First-principles data

DFT-r2SCAN predicts that the (131) surface plane of monoclinic Fe7Al intermetallic (C2/m) has a surface energy of 2.45 J/m2.
DFT-r2SCAN gives the (2-1-12) surface plane of trigonal AuZn intermetallic (P31m) a surface energy of 0.91 J/m2.
DFT-r2SCAN gives the (201) surface of BaCdSbCl (P4/nmm) a surface energy of 0.44 J/m2.
r²SCAN+rVV10 predicts that the (10-1) surface plane of monoclinic cesium strontium cadmium iodide Cs2SrCdI6 (P21/c) has a surface energy of 0.21 J/m2.
DFT-r2SCAN predicts that the (311) surface plane of cubic Nb6WBi intermetallic (F4132) has a surface energy of 2.07 J/m2.
DFT-PBEsol gives the (11-20) surface plane of rhombohedral calcium niobium oxide Ca9Nb7O24 (R-3) a surface energy of 1.28 J/m2.
DFT-r2SCAN gives the (001) surface plane of tetragonal Zr2TiMo4CrN3 (P4/mmm) a surface energy of 1.69 J/m2.
DFT-r2SCAN predicts that the (114) surface plane of tetragonal Nb2Mn intermetallic (I4/mmm) (spin polarisation off) has a surface energy of 2.78 J/m2.
DFT-r2SCAN predicts that the (210) surface of V4Fe8Ga3Si (Pm-3m) has a surface energy of 2.48 J/m2.
DFT-r2SCAN predicts that the (100) surface of cubic Laves phase YCo2 (Fd-3m) has a surface energy of 1.55 J/m2.
DFT-r2SCAN predicts that the (010) surface of K8Ag2MoS8 (P2/c) has a surface energy of 0.14 J/m2.
DFT-r2SCAN gives the (310) surface plane of tetragonal Mn2B (I4/mcm) a surface energy of 2.57 J/m2.
r²SCAN+rVV10 predicts that the (60-1) surface plane of monoclinic gallium tin antimonide GaSn3Sb (C2/m) has a surface energy of 0.77 J/m2.
r²SCAN+rVV10 predicts that the (0001) surface plane of rhombohedral AlGeSe (R-3m) has a surface energy of 0.12 J/m2.
r²SCAN+rVV10 predicts that the (021) surface of GaAlTeSe2 (Cc) has a surface energy of 0.55 J/m2.
DFT-r2SCAN predicts that the (213) surface of VMn4B3 (I4/mcm) has a surface energy of 2.66 J/m2.